DFT results

formula; symmetry; case; method; remark; result
chalcopyrite cadmium tin arsenide; -; Ga-for-Sn substitution (Ga_Sn), 1 out of 8; r2SCAN; -; calculated energy gap between occupied and unoccupied states 0.000 eV
Ga8NAs7; R3; neutral Ga vacancy (V_Ga) (site 3 of 4), supercell of 32 atoms; HSE06; -; calculated energy gap between occupied and unoccupied states 0.000 eV
TaAs (tantalum arsenide); I41md; W-for-As substitution (W_As), W doping level: 25%; optB88-vdW; -; calculated energy gap between occupied and unoccupied states 0.000 eV
silicon-I; -; substitutional Cd (Cd_Si), 1 out of 54; r2SCAN; doubtful: the moment doesn't fit the electron count, so bands are partly filled on this k-mesh; calculated energy gap between occupied and unoccupied states 0.000 eV
ordered PbSn4Se2.5Te2.5; P1; -; PBEsol; -; calculated energy gap between occupied and unoccupied states 0.000 eV
InN; F-43m; Se substituting for In, 1 in 16; HSE06; -; calculated energy gap between occupied and unoccupied states 0.000 eV
zinc-blende magnesium selenide; -; Si-for-Mg substitution (Si_Mg), Si doping level: 3.7%; r2SCAN; -; calculated energy gap between occupied and unoccupied states 1.469 eV
orthorhombic lanthanum gallate; -; Ti-for-La substitution (Ti_La), 1 out of 8; HSE06; -; "calculated energy gap between occupied and unoccupied states 3.089 eV; total magnetization of the cell 1 μB; largest atomic spin magnetic moment 0.833 μB"